{"formula": "orthorhombic La2CuInSe5", "sg": "Pnma", "xc": "r2SCAN", "ρ [g cm⁻³]": 6.40, "energy relative to competing phases [meV atom⁻¹]": 0, "cohesive energy Ec [eV/atom]": 4.53}
{"formula": "orthorhombic Nd2Rh4Sn3", "sg": "Cmce", "xc": "r2SCAN", "ρ [g cm⁻³]": 9.66, "energy relative to competing phases [meV atom⁻¹]": -23, "density of states at the Fermi level [per eV per atom]": 0.55}
{"formula": "orthorhombic W2SiB2", "sg": "Cmmm", "xc": "r2SCAN", "ρ [g cm⁻³]": 13.00, "energy relative to competing phases [meV atom⁻¹]": 214, "cohesive energy Ec [eV/atom]": 6.74, "density of states at the Fermi level [per eV per atom]": 0.26}
{"formula": "cubic NaSrHfSbO6", "sg": "F-43m", "xc": "r2SCAN", "ρ [g cm⁻³]": 6.48, "energy relative to competing phases [meV atom⁻¹]": 12, "cohesive energy Ec [eV/atom]": 5.59}
{"formula": "plagionite (Pb5Sb8S17)", "xc": "r2SCAN+rVV10", "ρ [g cm⁻³]": 5.50, "energy relative to competing phases [meV atom⁻¹]": 0, "cohesive energy Ec [eV/atom]": 3.45, "measured": "density 5.6 g/cm³ (plagionite, natural mineral, specific gravity)"}
{"formula": "RaSi6N8", "sg": "Imm2", "xc": "r2SCAN", "ρ [g cm⁻³]": 4.62, "energy relative to competing phases [meV atom⁻¹]": -1, "cohesive energy Ec [eV/atom]": 5.82}
{"formula": "trigonal Cu2Al3", "sg": "P-3m1", "xc": "r2SCAN", "ρ [g cm⁻³]": 4.75, "energy relative to competing phases [meV atom⁻¹]": 29, "cohesive energy Ec [eV/atom]": 3.91, "density of states at the Fermi level [per eV per atom]": 0.19}
{"formula": "orthorhombic CdMnSnO4", "sg": "Imma", "xc": "r2SCAN+U", "ρ [g cm⁻³]": 6.24, "energy relative to competing phases [meV atom⁻¹]": 3, "density of states at the Fermi level [per eV per atom]": 0.04}
{"formula": "tetragonal CsBa2Cr2F11", "sg": "I4/mmm", "xc": "r2SCAN+U", "ρ [g cm⁻³]": 4.34, "energy relative to competing phases [meV atom⁻¹]": -5}
{"formula": "La3InO6", "sg": "Cmc21", "xc": "r2SCAN", "ρ [g cm⁻³]": 6.33, "energy relative to competing phases [meV atom⁻¹]": 29, "cohesive energy Ec [eV/atom]": 6.33}
{"formula": "orthorhombic SrYScTe4", "sg": "Pnma", "xc": "r2SCAN+rVV10", "ρ [g cm⁻³]": 5.37, "energy relative to competing phases [meV atom⁻¹]": 1, "cohesive energy Ec [eV/atom]": 4.63}
{"formula": "tetragonal Hf2MoTl", "sg": "P4/mmm", "xc": "r2SCAN", "ρ [g cm⁻³]": 13.56, "energy relative to competing phases [meV atom⁻¹]": -49, "cohesive energy Ec [eV/atom]": 5.27, "density of states at the Fermi level [per eV per atom]": 0.52}
{"formula": "orthorhombic Sc7Ir2Te2", "sg": "Imm2", "xc": "r2SCAN", "ρ [g cm⁻³]": 6.53, "energy relative to competing phases [meV atom⁻¹]": 6, "cohesive energy Ec [eV/atom]": 5.25, "density of states at the Fermi level [per eV per atom]": 0.57}
{"formula": "trigonal Se", "sg": "P3121", "xc": "r2SCAN+rVV10", "ρ [g cm⁻³]": 4.86, "energy relative to competing phases [meV atom⁻¹]": 0, "cohesive energy Ec [eV/atom]": 2.69, "measured": "density 4.79 g/cm³ (metallic, 298 K), cohesive energy 227.07 kJ/mol (atomisation enthalpy)"}
{"formula": "fluorite-type CoSi2", "sg": "Fm-3m", "xc": "r2SCAN", "ρ [g cm⁻³]": 5.09, "energy relative to competing phases [meV atom⁻¹]": -82, "cohesive energy Ec [eV/atom]": 5.09, "density of states at the Fermi level [per eV per atom]": 0.32, "measured": "density 4.9 g/cm³ (300 K), cohesive energy 341.1 kcal/mol (latent heat of sublimation)"}
{"formula": "monoclinic Y5Mo2O12", "sg": "C2", "xc": "r2SCAN+U", "ρ [g cm⁻³]": 5.48, "energy relative to competing phases [meV atom⁻¹]": -6}